{"compound": "cobalt dichloride (CoCl2)", "system": "atomically thin sheet, +3.6% biaxial strain in its plane", "method": "HSE06", "maximum local spin moment [μB]": 2.696}
{"compound": "chromium trichloride (CrCl3)", "system": "atomically thin sheet, +3% biaxial strain in its plane", "method": "LDA", "maximum local spin moment [μB]": 2.694}
{"compound": "TiMnCsF7", "space_group": "No. 63", "method": "r²SCAN", "maximum local spin moment [μB]": 4.620}
{"compound": "OsFeO4", "space_group": "No. 12", "method": "PBE+U", "maximum local spin moment [μB]": 4.210}
{"compound": "V2S2SeTe", "space_group": "No. 156", "system": "on the lattice of Mo2S2SeTe", "method": "HSE06", "maximum local spin moment [μB]": 1.248}
{"compound": "PbEuS2", "space_group": "No. 166", "system": "-1.5% biaxial strain in the (0001) plane", "method": "PBE", "maximum local spin moment [μB]": 6.581, "strain energy [meV per atom]": 3.240, "direction-averaged in-plane stress σip (positive for tension) [GPa]": -1.205}
{"compound": "TlMnRbF6", "space_group": "No. 74", "method": "PBE+U", "maximum local spin moment [μB]": 4.630}
{"compound": "Mn2CdO5", "space_group": "No. 63", "method": "r²SCAN", "maximum local spin moment [μB]": 3.040}
{"compound": "calcium ruthenium trioxide (CaRuO3)", "space_group": "No. 140", "method": "PBE", "remark": "doubtful", "maximum local spin moment [μB]": 1.309}
{"compound": "FePd", "space_group": "No. 221", "method": "PBEsol", "remark": "not the ground state", "maximum local spin moment [μB]": 3.038, "measured": "FePd (CuAuI type, P4/mmm): ordered moment = 2.85 μB (for Fe)"}
{"compound": "HfCrCN", "space_group": "No. 8", "method": "PBEsol", "maximum local spin moment [μB]": 2.024}
{"compound": "MnSe", "space_group": "P63/mmc", "system": "-0.5% uniaxial strain along [0001]", "method": "r²SCAN", "maximum local spin moment [μB]": 4.215, "strain energy [meV per atom]": 0.264, "σ_uniaxial (tensile > 0) [GPa]": -0.572}